Simulation summary

We ran r2SCAN on Sc2Fe5C4 (space group Fmmm) and found that its resistivity × MFP, worst axis is 17.4 ×10⁻¹⁶ Ω m² and its transport spin polarisation is -2 %.
We ran r²SCAN+rVV10 shifted to the HSE06 gap on InGa2I3 (space group I4/mmm) and found that its ordinary-ray index of refraction at a wavelength of 589 nm is 3.32 and its nc(589 nm) is 3.35.
We ran r2SCAN on NiAs-type PtSn (space group P63/mmc) and found that its lightness (L*) is 80, its a* coordinate in CIELAB color space is 3, its yellowness (b*) is -1 and its CIELAB chroma C* is 3.
When C16H12Br2N4O (space group Fdd2) is calculated with r²SCAN+rVV10, the energy separation between the two highest valence bands is 0.00 eV.
We ran r2SCAN on MgTaRhIr (space group F-43m) and found that its Im ε_inter at ħω = 0.5 eV is 46, its Im ε_inter at ħω = 0.75 eV is 49, its Im ε_inter at ħω = 1 eV is 20, its Im ε_inter at ħω = 1.25 eV is 12, its Im ε_inter at ħω = 1.5 eV is 15 and its Im ε_inter at ħω = 2 eV is 19.
We ran r2SCAN on SrSiF6 (space group R-3) and found that its elastic tensor component C15 is 17.5 GPa.
When AgGe2SbTe4 (space group Fmm2) is calculated with r²SCAN+rVV10, the E_form is -0.05 eV atom⁻¹.
Experimentally, Dy2O3 (Ia-3) has a density of 8.16 g/cm³. When monoclinic Dy2O3 (space group C2/m) is calculated with r2SCAN (remark: 4f levels left out), the convex hull distance ΔE_hull is 27 meV/atom and the density ρ is 9.06 g cm⁻³.
When Fr2EuH4 (space group I4/mmm) is calculated with r²SCAN+rVV10 shifted to the HSE06 gap, the ordinary-ray index of refraction at a wavelength of 589 nm is 1.77 and the nc(589 nm) is 2.07.
When Cu5Zn (space group C2/m) is calculated with r2SCAN, the nearest-neighbour Cu–Cu distance is 2.53 Å and the Cu–Zn nearest-neighbor distance is 2.55 Å.
When LaYNi2B2N2 (space group P4mm) is calculated with r2SCAN, the free-carrier plasma energy without interband screening is 4.46 eV, the minimum principal-axis bare plasma energy ħω_p,min is 4.41 eV, the energy of the lowest plasmon mode is 14.76 eV, the solar absorptance at zero transmittance is 50 %, the VLT (10 nm film) is 47 % and the width of the hyperbolic frequency range is 0.00 eV.
When BaPdGa6 (space group P4/mmm) is calculated with r2SCAN (remark: metallic, and in good metals electrons carry most of the heat), the Pugh's ductility index (B/G) is 2.02, the vl is 4.09 km/s, the transverse elastic wave velocity vt is 2.23 km/s, the average acoustic velocity is 2.49 km/s, the characteristic Debye temperature Θ is 272 K and the amorphous limit of the lattice thermal conductivity is 0.64 W/(m·K).